{"compound": "GeSnS2Se2", "system": "two-dimensional structure, lattice parameters set to ZrSnS2Se2 values", "method": "GGA-PBE", "ionization potential (IP) [eV]": 6.18}
{"compound": "MgGeI4", "system": "sheet, on the lattice of CdGeI4", "method": "PW91", "ionization potential (IP) [eV]": 5.88}